Q: What does vdW-DF2 give for Al$_{2}$PSb (Pmn2$_{1}$)?
A: The volume is 26.4 Å³/atom.

Q: What does r2SCAN meta-GGA give for Ag$_{2}$AuCu$_{5}$ (Cmmm)?
A: The volume is 13.8 Å³/atom.

Q: What does DFT (PBEsol) give for Mg$_{2}$Hg$_{4}$MnZnTe$_{8}$ (I$\bar{4}$2m)?
A: The volume is 32.6 Å³/atom.

Task: estimate the HISS result for Nb$_{4}$B$_{7}$C (P$\bar{6}$m2).
Answer: volume 9.5 Å³/atom

Task: estimate the MACE-MPA-0 (machine-learned potential) result for Ta$_{2}$MoIr$_{3}$ (Pmc2$_{1}$).
Answer: volume 15.7 Å³/atom

Task: estimate the MACE-MPA-0 (machine-learned potential) result for BaPb$_{3}$ (R$\bar{3}$m).
Answer: volume 35.0 Å³/atom

Task: estimate the DFT (PBEsol) result for LaBiIn$_{2}$O$_{6}$ (Pmn2$_{1}$).
Answer: volume 13.8 Å³/atom

Q: What does r2SCAN meta-GGA give for CsRbCa$_{2}$As$_{2}$ (P4mm)?
A: The volume is 36.3 Å³/atom.